| Formula | Space group | Method | Remark | Density of states within about 0.2 eV of the Fermi energy [states/eV per atom] | Spin polarization near the Fermi level [%] | Maximum local spin moment [μB] |
|---|---|---|---|---|---|---|
| Mn$_8$Zn | I4/mmm | r²SCAN | doubtful | 0.838 | 11.33 | 2.716 |